Calculated properties

Calculations on a Rb dopant on a Cs site (Rb_Cs) in tetragonal cesium superoxide (site fraction 1/8) with PBE yield a ΔE_sub of 0.08 eV.
Calculations on Ba substituting for Ac in AcN (P63mc) (1 in 18) with r2SCAN yield a ΔE_sub of 2.00 eV.
Calculations on Ta substituting for V in V (Im-3m) (1 in 32) with PBEsol (remark: doubtful: it includes the strain energy of another functional's geometry) yield a ΔE_sub of 0.24 eV.
With LDA, we obtain for an I dopant on a Te site (I_Te) (site 2 of 3) in MoWSeTe3 (#156) (site fraction 1/12) (remark: doubtful: it includes the strain energy of another functional's geometry) a ΔE_sub of 0.54 eV.
With r2SCAN, we obtain for a Ni dopant on a Si site (Ni_Si) (14-fold site) in TaTiSi4 (#22) (site fraction 1/24) a ΔE_sub of 0.69 eV.
With PBEsol, we obtain for a Ga dopant on a Ge site (Ga_Ge) (site 1 of 2) in Ge2SiN4 (#9) (site fraction 1/8) (remark: doubtful: it includes the strain energy of another functional's geometry) a ΔE_sub of 0.34 eV.
Calculations on S substituting for As (site 3 of 3) in Ga2AsSb (P3m1) (1 in 9) with RPBE (remark: doubtful: it includes the strain energy of another functional's geometry) yield a ΔE_sub of 0.04 eV.
With PBEsol, we obtain for a Nb dopant on a W site (Nb_W) in Pt2W (#71) (site fraction 1/9) a ΔE_sub of -1.15 eV.
Calculations on Fe substituting for Co (12-fold site) in Mn2Co21B6 (Fm-3m) (1 in 21) with PBEsol (remark: doubtful) yield a ΔE_sub of -0.05 eV.
Calculations on In substituting for Cr in Mo3CrN4 (P-3m1) (1 in 4) with optB88-vdW (remark: doubtful: it includes the strain energy of another functional's geometry) yield a ΔE_sub of 4.26 eV.
Calculations on a Hg dopant on an Al site (Hg_Al) (site 4 of 5) in Al10MoW (#149) (site fraction 1/30) with PBEsol yield a ΔE_sub of 1.34 eV.
Calculations on a Se dopant on an As site (Se_As) (site 8 of 8) in Sc3B5As8 (#6) (site fraction 1/16) with SevenNet-0 (machine-learned potential) yield a ΔE_sub of -0.73 eV.